Calculated properties

When Ge2RhRuSr2 in P-4m2, tetragonal is calculated with GGA-PBEsol, the ΔEf is -0.6 eV atom⁻¹.
We ran AM05 on ordered Mg0.4Zn0.6S0.6Te0.4 in R3m, rhombohedral (-1% uniaxial strain along [1-100]) and found that its E_strain is 0.490 meV per atom and its uniaxial normal stress (compression negative) is -0.619 GPa.
When MgNi2Zr in Amm2, orthorhombic is calculated with revTPSS (remark: doubtful), the ⟨vF⟩ is 2.961 10⁵ m/s.
When Pb2SSe in I41/amd (at 2 GPa) is calculated with HSE03, the volume is 27 Å3/atom.
When Ba2NiO6Se in Fm-3m, cubic is calculated with GGA-PBEsol (remark: not the ground state), the net spin moment is 0.2 Bohr magnetons per atom.
We ran PET-OMAD-S+D3(BJ) (machine-learned potential) on NOBrF4 in I4cm (at 3 GPa) and found that its volume is 13 Å3/atom.
When C3SSe2Y6 in C2/m, monoclinic is calculated with r²SCAN, the volume is 20 Å3/atom.
When MgGa2SnO6 in R3 is calculated with HSE, the computed bandgap energy is 4.3 eV.